Calculations on monoclinic ZrMoW<sub>2</sub>Te<sub>8</sub> (Pm, No. 6) with r²SCAN+SOC (remark: doubtful: it includes the strain energy of another functional's geometry) yield an energy of mixing ΔE<sub>mix</sub> (reference states: ZrMo<sub>3</sub>Te<sub>8</sub> and ZrW<sub>3</sub>Te<sub>8</sub>, both in space group Pm) of 1.551 meV per atom.